We ran ωB97M-V//ωB97X-D3(BJ) on the gas-phase dissociation HfFCl2⁺ → HfCl2 + F⁺ (remark: not checked against measurements) and found that its dissociation energy at 0 K is 16.22 eV.
When the reaction chain-C6* → CCCC* + C2* on Si-terminated MnP-type RhSi(011) (axes b < a < c) (chain-C6: a chain of bare carbon atoms) is calculated with rev-vdW-DF2 (remark: not checked against measurements), the reaction energy (each species adsorbed separately) is 0.61 eV.
We ran transition-state theory on r2SCAN+rVV10 on the reaction Ru(tmm)(CO)3 → Ru(tmm)(CO)2* + CO* (Ru(tmm)(CO)3 = tricarbonyl(trimethylenemethane)ruthenium) at a full inhibitor layer of trimethylamine (bound by NMe3 → C3H8N* + ½ H2; 3.2 per nm²), less one molecule per cell, on bare ruthenium(0001) (1.57 nm² surface unit cell, gas-phase pressure of 10 Pa) (remark: not checked against measurements; from a constrained structure, not a true saddle; the inhibitors move aside, over an unknown barrier; the top may be a constrained point on the way into the layer; with estimated vibrations) and found that its log10 of the prefactor of the reaction from the adsorbed state in s⁻¹ (250 °C) is 12.8 and its log10 of the rate constant of the reaction from the adsorbed state in s⁻¹ (250 °C) is 7.5.
When a surface N atom (bonded to H and 3 Al; level with the adsorbate-free surface's top heavy atom) beside reacted iPrOH (split into C3H7O (on Al) and H (on N)) on bare, unpassivated (10-10) AlN (coverage 1.08 × 10¹⁴ cm⁻²) is calculated with r2SCAN+rVV10 (remark: other products may be lower), the bond length N-H is 1.02 Å, the shortest bond length N-Al is 1.87 Å and the longest bond length N-Al is 1.92 Å.
When HN(CH3)2* → N(CH3)2* + H* on the Si-terminated TaSi2(10-12) surface is calculated with harmonic transition-state theory on optB88-vdW//rev-vdW-DF2 (remark: the same calculation in rev-vdW-DF2 missed its lab check on barriers), the log10 of the forward rate constant in s⁻¹ (200 °C) is 4.5, the log10 of the forward rate constant in s⁻¹ (300 °C) is 6.0, the log10 of the forward rate constant in s⁻¹ (400 °C) is 7.0, the log10 of the backward rate constant in s⁻¹ (300 °C, per site at unit coverages) is 2.2 and the log10 of the reaction probability per collision from the gas (300 °C) is -1.0.
When the reaction Al* + 3 F* + 3 SiH4(g) → AlH3(g) + 3 SiH3F(g) at the added Al atom (originally bonded to 5 F) on alpha-AlF3 (01-12) slab with one surplus AlF3 formula unit on the surface (1.92 nm^2 surface supercell) is calculated with rev-vdW-DF2//r2SCAN+rVV10 (remark: r2SCAN+rVV10 missed its lab check on which materials etch), the overall reaction energy per atom removed is 4.66 eV.
We ran DFT-r2SCAN on an O atom (bonded to 1 In, 1 Ga and 1 Zn; 3.91 Å from the defect) at interstitial H (charge -1; as H on metal; nearest metals In at 1.9 Å, Zn at 2.1 Å, Ga at 2.1 Å, Zn at 2.3 Å and In at 3.1 Å) in amorphous InGaZnO4 (remark: such values missed their lab check; a learned potential made the glass; usually not the lowest form at this charge) and found that its quadrupole coupling C_Q of ¹⁷O is 5.80 MHz and its field-gradient asymmetry η is 0.59.
When an In atom (neighbours O at 2.07, 2.11, 2.13, 2.16 and 2.22 Å; nearest metal In at 3.25 Å; 3.79 Å from the defect) at an O vacancy (charge +1; the missing O was bonded to 1 In and 3 Zn; nearest metals In at 2.1 Å, Zn at 2.2 Å, Zn at 2.5 Å, Zn at 2.7 Å and Zn at 3.3 Å) in amorphous In-Ga-Zn-O (In:Ga:Zn = 3:1:1) is calculated with LAK on r2SCAN geometries (remark: not checked against measurements; a learned potential made the glass; it may ionize in a larger cell; the isotropic part lacks core polarization; this form is never the stable one in HSE06), the isotropic ¹¹⁵In hyperfine coupling is 146 MHz, the principal ¹¹⁵In hyperfine value (smallest in size) is 144 MHz, the principal ¹¹⁵In hyperfine value (middle in size) is 144 MHz and the principal ¹¹⁵In hyperfine value (largest in size) is 149 MHz.
When a C atom (in a molecule with no bond to the surface; bonded to 3 H and C; one of 2 alike) of intact adsorbed Hf(MeCp)2Me(OMe) on a-SiO2 (4.1 Si-CH3/nm²) (coverage 0.69 × 10¹⁴ cm⁻²) is calculated with r2SCAN+rVV10 (remark: one small patch, and a learned potential made the glass), the bond length C-H is 1.09 Å, the bond length C-C is 1.49 Å and the height above the adsorbate-free surface's top heavy atom is 3.7 Å.
When the Pt-N pair (Pt_Si–N_Si) in diamond cubic elemental silicon (charge 0, spin 1/2, about C1 symmetry, nucleus: Si with 4 Si at 2.35 to 2.37 Å, 3.83 Å from the atom with the most spin) is calculated with DD-PBE0 on HSE06 geometries (remark: this charge is never the stable one), the net spin on the atom (in its Voronoi cell) is 0.044 electrons.
When H loss from Si2H6* to give SiH3SiH2* and H* on the Si-terminated (112) facet of tetragonal-phase MoSi2 already carrying 12.1 O adatoms per nm² (cell cross-section 1.24 nm^2) is calculated with harmonic transition-state theory on RPBE//rev-vdW-DF2 (remark: the surface itself rearranges; the layer has a lower arrangement that the search missed; may include a further rebuilding of the surface), the log10 of the forward rate constant in s⁻¹ (200 °C) is 0.5, the log10 of the forward rate constant in s⁻¹ (300 °C) is 2.6, the log10 of the forward rate constant in s⁻¹ (400 °C) is 4.1 and the log10 of the backward rate constant in s⁻¹ (300 °C, per site at unit coverages) is 3.3.
We ran HSE06 (relaxed in HSE06) on an interstitial O2 molecule in amorphous Ga-Zn oxide (Ga:Zn = 2:1) (at a site beside a void where it rests at charge 0 as a triplet O2 molecule, with O bonded to Zn at 2.34 Å, and O bonded to no metal, Fermi level at the conduction band minimum, against O2 gas) (remark: a learned potential made the glass; not checked against measurements, and a related check on crystals missed; without dispersion; one site in one model; includes a lasting rearrangement of the glass) and found that its formation energy (charge 0) is 1.18 eV.
When B_Al in the surface plane of γ-TiAl(110) (Al termination) (indexing convention: 4 atoms per unit cell) is calculated with BEEF-vdW on rescaled rev-vdW-DF2 geometries (remark: the same calculation in rev-vdW-DF2 missed its lab check on pure metals), the substitution energy (B taken from gaseous BH3 minus 3/2 H2, Al returned to solid Al) is 0.14 eV and the segregation energy (from the like site 5.5 Å deep, negative if this site is favored) is -0.64 eV.
When Cr at an interstitial site (Cr_i) in monoclinic hafnium(IV) oxide is calculated with DD-RSH-CAM (remark: a lower state may be missing; less sure for a partly filled d or f shell; a charge may not be stable; this method missed its lab check), the transition level above valence band (+1/0) is 6.02 eV, the transition level below conduction band (+1/0) is 0.76 eV, the transition level above valence band (0/-1) is 6.18 eV and the transition level below conduction band (0/-1) is 0.61 eV.
When tetragonal P42/nmc ZrO2 with Zn substituting 3.12% of the cation sites and charge-compensating vacancies on 1.56% of the O sites (unstressed, disorder represented by a single Zr31ZnO63 quasirandom cell) is calculated with DFT-HSE06 (remark: the same calculation in r2SCAN+rVV10 missed its lab check), the mean static permittivity (at fixed strain) is 50.8, the lowest principal static permittivity (at fixed strain) is 19.2, the middle principal static permittivity (at fixed strain) is 64.4 and the highest principal static permittivity (at fixed strain) is 69.0.
We ran ωB97M-V//ωB97X-D3(BJ) on the gas-phase dissociation SiCl3(Me-amd)⁺ → SiCl2(Me-amd)⁺ + Cl (Me-amd: N,N'-dimethylacetamidinato) (remark: not checked against measurements) and found that its dissociation energy at 0 K is 0.97 eV.